compound & case & method & remark & shortest Ru–Ru bond length [Å] & longest Ru–Ru bond [Å] & bond length between surface Ru and adsorbate Sn [Å] \\
\hline
bare Ru(0001) surface & surface Ru atom (bonded to 9 Ru, and to Sn of the adsorbate; level with the adsorbate-free surface's top heavy atom; one of 2 alike) beside intact adsorbed Sn(NMe2)4, θ = 0.99 nm⁻² & r²SCAN+rVV10 & partly dissociated, with a bond stretched by over 18%; at best metastable, as a reacted form is lower & 2.57 & 2.72 & 2.78 \\